Simulation summary

Task: estimate the PBEsol result for polar Pca2₁ Hf₀.₅Zr₀.₅O₂ containing Cd on 3.12% of cation sites together with compensating O-site vacancies on 1.56% of O sites (zero stress, single Zr₁₆Hf₁₅CdO₆₃ SQS, lowest-energy unconstrained switching path found, 32 f.u. reversed) (remark: not checked against measurements).
Answer: polarisation switching barrier 43.8 meV per formula unit

Task: estimate the r2SCAN result for polar orthorhombic (Pca21) Hf0.5Zr0.5O2 with Ga on 6.25% of the cation sites, Sc on 6.25% of the cation sites and compensating vacancies on 3.12% of the O sites (stress-free, one quasi-random Hf14Zr14Ga2Sc2O62 cell, lowest unconstrained path found for polarization reversal in 32 formula units) (remark: not checked against measurements; a more distorted form of the stress-free polar phase is lower).
Answer: polarisation switching barrier 31.8 meV per formula unit

Q: What does PBEsol give for polar orthorhombic (Pca21) Hf0.5Zr0.5O2 ((111) film at -1% biaxial strain, one quasi-random Hf16Zr16O64 cell, uniform polarization reversal with oxygen crossing the cation planes, through Pbcm) (remark: not checked against measurements)?
A: The polarisation switching barrier is 147.7 meV per formula unit and the ½ΔP on switching, c-axis component is 65.9 μC/cm2.

Q: What does r2SCAN give for Zn and Mo co-doped wurtzite GaN (6.25% and 2.08% of cation sites, respectively) (no applied stress, one quasirandom Ga₄₄Zn₃MoN₄₈ supercell, single-domain homogeneous reversal by way of the h-BN-type structure) (remark: not checked against measurements)?
A: The polarisation switching barrier is 434.6 meV per formula unit, the E_reversed − E_initial (dopants fixed in place) is -3.6 meV per formula unit and the ½ΔP on switching, c-axis component is 132.6 μC/cm2.